Calculated properties

[DFT-PBEsol] Pd2V [Cmcm, orthorhombic], constrained to the VCu2 lattice (remark: without LO-TO splitting): ω_max(Γ) = 332 cm^-1
[HSE12s+SOC] PtSi2 [Fm-3m, cubic] (remark: without LO-TO splitting): ω_max(Γ) = 318 cm^-1
[DFT (r2SCAN)] Al4AsP3 [R3m, rhombohedral], under 6 GPa pressure (remark: without LO-TO splitting): ω_max(Γ) = 497 cm^-1
[SevenNet-l3i5 (machine-learned potential)] B2Co2Ta [I4/mmm, tetragonal], -1.5% (110) biaxial strain (remark: without LO-TO splitting): ω_max(Γ) = 832 cm^-1
[HSE12s] layered LiMoO2 [R-3m, rhombohedral], under 4 GPa pressure (remark: without LO-TO splitting): ω_max(Γ) = 712 cm^-1
[DFT-PBEsol] LuMoO4Br [P-1] (remark: without LO-TO splitting): ω_max(Γ) = 944 cm^-1
[DFT-PBEsol] Al3As3GaP [P3m1, trigonal] (remark: without LO-TO splitting): ω_max(Γ) = 426 cm^-1
[DFT (r2SCAN)] AlRu3Ti2 [P4/mmm, tetragonal] (remark: without LO-TO splitting): ω_max(Γ) = 373 cm^-1
[PET-OMAD-S (machine-learned potential)] F6YZr [Fm-3m, cubic], +1.5% [110] uniaxial strain, lateral dimensions fixed (remark: without LO-TO splitting): ω_max(Γ) = 561 cm^-1
[DFT (r2SCAN)] BBr2O3RbZn2 [R32, rhombohedral] (remark: without LO-TO splitting): ω_max(Γ) = 1258 cm^-1
[DFT-PBEsol] Al2CaNiZn [I4mm, tetragonal], constrained to the SrNiZnAl2 lattice (remark: without LO-TO splitting): ω_max(Γ) = 296 cm^-1
[PET-OMAD-S (machine-learned potential)] RhW [Pmma, orthorhombic] (remark: without LO-TO splitting): ω_max(Γ) = 209 cm^-1
[DFT (r2SCAN)] La2Sc2AlN5 [R3m] (remark: without LO-TO splitting): ω_max(Γ) = 611 cm^-1
[MACE-MPA-0 (machine-learned potential)] F6NiSn [R-3, rhombohedral], uniaxially strained by -1% along [0001] (remark: without LO-TO splitting): ω_max(Γ) = 597 cm^-1
[DFT-PBEsol] CuPt2Y2 [Immm, orthorhombic] (remark: without LO-TO splitting): ω_max(Γ) = 225 cm^-1
[DFT (r2SCAN)] AgPtTi [I4mm, tetragonal] (remark: without LO-TO splitting): ω_max(Γ) = 242 cm^-1
[DFT-PBEsol] NaLiZrSe3 [C2/m], +0.8% biaxial strain in the (001) plane (remark: without LO-TO splitting): ω_max(Γ) = 274 cm^-1
[DFT (LDA)] IrPZr [F-43m, cubic] (remark: without LO-TO splitting): ω_max(Γ) = 260 cm^-1
[DFT-PBEsol] CsI4In2Tl [P2/m, monoclinic] (remark: without LO-TO splitting): ω_max(Γ) = 82 cm^-1
[EAM (force field)] Mo4W5 [I4/mmm, tetragonal], under 2.5 GPa pressure (remark: without LO-TO splitting): ω_max(Γ) = 256 cm^-1
[rVV10] F2O [I41/amd, tetragonal], under 2 GPa pressure (remark: without LO-TO splitting): ω_max(Γ) = 917 cm^-1
[DFT (r2SCAN)] Cd3Se2Te3Zn2 [R3m, rhombohedral], under biaxial strain of +1.5% in the (0001) plane, other dimensions fixed (remark: without LO-TO splitting): ω_max(Γ) = 211 cm^-1
[DFT-PBEsol] CdRbSb [P63/mmc, hexagonal] (remark: without LO-TO splitting): ω_max(Γ) = 163 cm^-1
[HSE06+D3(BJ)] MoS2Te2Ti [P3m1, trigonal] (remark: without LO-TO splitting): ω_max(Γ) = 435 cm^-1
[hybrid DFT (HSE06)] CuGeF6 [P-1], -1% biaxial strain in the (001) plane (remark: without LO-TO splitting): ω_max(Γ) = 673 cm^-1
[DFT (r2SCAN)] AlGa3Rh4Y2 [Amm2, orthorhombic] (remark: without LO-TO splitting): ω_max(Γ) = 362 cm^-1
[DFT-PBEsol] Cs2AsCl5 [I4mm], on the lattice of Fr2AsCl5 (remark: without LO-TO splitting): ω_max(Γ) = 360 cm^-1
[PET-OMat-S (machine-learned potential)] NbSiW [Pnma, orthorhombic], constrained to the HfWSi lattice (remark: without LO-TO splitting): ω_max(Γ) = 401 cm^-1
[DFT-PBEsol] Cd4Co [I4/m] (remark: without LO-TO splitting): ω_max(Γ) = 204 cm^-1
[GFN1-xTB (tight binding)] AlGa4N5 [R3m, rhombohedral] (remark: without LO-TO splitting): ω_max(Γ) = 528 cm^-1
[PET-MAD-S 1.6 (machine-learned potential)] Al3CdGe2La3 [P-62m, hexagonal] (remark: without LO-TO splitting): ω_max(Γ) = 223 cm^-1
[PET-OMat-S (machine-learned potential)] AgAl3Ti2 [Cmmm, orthorhombic] (remark: without LO-TO splitting): ω_max(Γ) = 317 cm^-1